Computed values

Tm-doped tetragonal (P42/nmc) HfO2 with Tm on 6.25% of cation sites and compensating vacancies on 1.56% of O sites, stress-free, one quasi-random Hf30Tm2O63 cell | r2SCAN+rVV10 (remark: not checked against measurements) | pseudocubic short-axis length 5.062 Å | second-longest pseudocubic lattice parameter 5.068 Å | longest pseudocubic lattice constant 5.151 Å
HfO2 (Pbcn, SG 60) with terbium at 6.25% of cation sites, charge neutrality being kept by oxygen vacancies at 1.56% of oxygen sites, stress-free, one quasi-random Hf30Tb2O63 cell | r2SCAN+rVV10 (remark: not checked against measurements) | pseudocubic short-axis length 4.968 Å | second-longest pseudocubic lattice parameter 5.196 Å | longest pseudocubic lattice constant 5.632 Å
antipolar orthorhombic (Pbca) HfO2 doped with 3.12 cat.% Mg, charge-compensated by oxygen vacancies on 1.56% of the O sites, clamped to the polar phase's (001) plane at +2% biaxial strain, in its own lowest orientation, one quasi-random Hf31MgO63 cell | DFT-LDA (remark: not checked against measurements) | pseudocubic short-axis length 4.874 Å | second-longest pseudocubic lattice parameter 5.075 Å | longest pseudocubic lattice constant 5.277 Å
antipolar orthorhombic (Pbca) Hf0.5Zr0.5O2 with Ti on 12.5% of the cation sites, clamped to the polar phase's (001) plane at +2% biaxial strain, in its own lowest orientation, one quasi-random Hf14Zr14Ti4O64 cell | DFT-LDA (remark: not checked against measurements) | pseudocubic short-axis length 4.848 Å | second-longest pseudocubic lattice parameter 5.052 Å | longest pseudocubic lattice constant 5.275 Å